Simulation summary

rock-salt scandium monophosphide was studied in r2SCAN, where its lattice constant a equals 5.318 Å. In experiments on ScP (Fm-3m), a = 5.309 Å (NaCl type, 298 K).

Within optB88-vdW//rev-vdW-DF2, the reaction cyclo[CH(O)CHCH2CHCHCH]* + O* → cyclo[CCH(O)CHCH2CHCH]* + OH* on Ir(211) (remark: not checked against measurements) is found to have a reaction energy (each species adsorbed separately) of 0.49 eV.

Titanium on a lattice site in Si (elemental silicon) (neutral, 1e20 defects/cm³, 300 K, relaxation-time approximation) was studied in r²SCAN + T-matrix and Boltzmann transport (remark: this method missed its lab check), where its phonon frequency (below which 50% of the heat is carried) equals 1.5 THz and its phonon mean free path (below which 50% of the heat is carried) equals 1400 nm.

Within HSE06, a pair made of antisite carbon on the silicon sublattice and a hydrogen interstitial in 4H-carborundum (in its lowest form at each charge) (remark: its two charges lie on unlike sites or axes; not checked against measurements) is found to have a transition level above the valence band top at a hydrostatic volume change of -1.5% (+1/0) of 1.477 eV, a transition level above the valence band top at a hydrostatic volume change of +1.5% (+1/0) of 1.444 eV, a transition level above the valence band top at -2% biaxial strain in the (001) plane (+1/0) of 1.428 eV, a transition level above the valence band top at +2% biaxial strain in the (001) plane (+1/0) of 1.326 eV, a transition level above the valence band top at -1% strain under uniaxial stress along [100] in the most favourable orientation (+1/0) of 1.389 eV and a transition level above the valence band top at +1% strain under uniaxial stress along [100] in the most favourable orientation (+1/0) of 1.410 eV.

The band of the rock of CH3 bonded to N (mixed with the rock of CH3 bonded to C; the lower in wavenumber of 2 such; 5 modes per cell) at the reacting site after the step N-H* + Hf(NEtMe)4 → N-Hf(NEtMe)3* + HNEtMe on α-cristobalite SiO2(101) slab bearing 4.9 NH2 per square nanometer of surface (1.6 nm² cell) was studied in r²SCAN+rVV10 (remark: one of several forms of this termination; the product may have lower forms), where its share of the named motion in the band equals 55 %.

Within r²SCAN on r²SCAN+rVV10 geometries, a surface Zr atom (bonded to 5 O, and to F of the adsorbate; 1.4 Å below the adsorbate-free surface's top heavy atom) beside reacted XeF2 (split into Xe (on Zr) and 2 × F (on Zr)) on clean monoclinic ZrO2(-111) surface (coverage 0.75 per nm²) (remark: other products may be lower) is found to have a Bader charge of Zr (ground state) of 2.67 e and a Bader charge of Zr (with the core hole, counting its charge) of 2.74 e.

Within r²SCAN+rVV10, a Pca2_1 HfO2(001) ferroelectric capacitor with Co-terminated CoSi2(001) electrodes under short-circuit boundary conditions (8 cation planes thick, fluorite-type CoSi2 strained to fit the film, abrupt single-domain model, polarization counted from cubic fluorite, at the interface that the polarization points away from) (remark: not checked against measurements; the electrode is strained by up to 5.6%) is found to have an areal density of contacts from the film's O to the electrode's Co of 15.3 per nm², a shortest length of contacts from the film's O to the electrode's Co of 2.03 Å, a mean length of contacts from the film's O to the electrode's Co of 2.03 Å, an areal density of contacts from the film's Hf to the electrode's Co of 22.9 per nm², a shortest length of contacts from the film's Hf to the electrode's Co of 3.22 Å and a mean length of contacts from the film's Hf to the electrode's Co of 3.45 Å.

Within optB88-vdW on rev-vdW-DF2 geometries, an ordered monolayer of the amine C10H6F17N (R-NH2 → RNH2*, R = 1H,1H,2H,2H-perfluorodecyl) on bare Mo(110) (remark: this kind of calculation missed its lab check) is found to have a packing density with the lowest energy per molecule (out of 2.38, 2.86 and 3.58) of 2.86 molecules/nm².

Within r²SCAN+rVV10 with PBEsol's Born charges and ε∞, CaTiO3 perovskite with 2 Ta on Ti sites and 1 calcium vacancy per 8 f.u. (lowest arrangement found, stress-free, space group P1, pseudocubic axes a ≤ b ≤ c, single domain at 0 K and fixed strain) (remark: this method missed its lab check; the cell is polar, so this may be a frozen ferroelectric's response; r2SCAN+rVV10 overestimates undoped CaTiO3's permittivity) is found to have a mean static permittivity of 92.8, a static permittivity along a of 108, a static permittivity along b of 117 and a static permittivity along c of 52.7.

the GeCl4 crystal (molecular crystal, space group P21/c, 4 formula units per primitive cell) was studied in rev-vdW-DF2 (remark: this method missed its lab check on differences between like compounds; probably too high, as the crystal has no thermal expansion or disorder), where its sublimation entropy at 298 K and 1 bar equals 151 J/(mol K).

Scandium on an indium site at an antiphase domain boundary lying on (110) in InAs (indium(III) arsenide) in F-43m (after sliding sideways from the ideal structure, charge 0) was studied in r2SCAN, where its Bader charge of Sc (on the site nearest the fault plane) equals 1.61 e, its distance from Sc to its nearest atom (on the site nearest the fault plane) equals 2.603 Å, its Bader charge of Sc (far from the fault) equals 1.69 e, its distance from Sc to its nearest atom (far from the fault) equals 2.634 Å and its relaxation volume (far from the fault) equals -0.2 Å³.

Zirconium incorporated on the silicon sublattice in β-trisilicon tetranitride (charge -1, spin 1/2, about Cs symmetry, nucleus: Si with 4 N at 1.72 to 1.76 Å, 3.58 Å from the atom with the most spin, mean of 2 alike) was studied in HSE06, where its net spin on the atom (in its Voronoi cell) equals 0.004 electrons, its net s spin on the atom (in its PAW sphere) equals 0.001 electrons and its net p spin on the atom (in its PAW sphere) equals 0.001 electrons.